| compound | symmetry | functional | result |
|---|---|---|---|
| rhombohedral TaLi6RbO6 | R-3m, no. 166 | DFT (r2SCAN) | zz component of the Rb electric-field-gradient tensor in its principal axis system -4.48 ×10²¹ V/m²; EFG asymmetry parameter η at the Rb site 0.00; unsigned quadrupole coupling constant (QCC) of Rb 14.5 MHz; highest nuclear quadrupole resonance frequency of rubidium 7.23 MHz; zz component of the Li electric-field-gradient tensor in its principal axis system 0.24 ×10²¹ V/m²; EFG asymmetry parameter η at the Li site 0.28 |
| tetragonal Ir8W | I4/mmm, no. 139 | DFT (r2SCAN) | ⟨q_Bader⟩(W) 1.42 e; ⟨q_Bader⟩(Ir) -0.18 e |
| rhombohedral PrLa3K4Se8 | R-3m, no. 166 | r²SCAN+rVV10 | electron DOS effective mass 0.98 m_0; conduction-band effective DOS at room temperature 2.4e+19 cm⁻³; gap to the next-higher conduction band 0.02 eV; mh 1.1 m_0; mdh* 1.9 m_0; Nv at room temperature 6.4e+19 cm⁻³ |
| monoclinic Ba4SbTe2I | P2/m, no. 10 | r²SCAN+rVV10 | atomic volume 43.8 Å³/atom |